First-principles data

When BaMgSe2 (Pnma) is calculated with DFT-r2SCAN, the modulus of elasticity in shear is 20 GPa and the Young's modulus E is 52 GPa.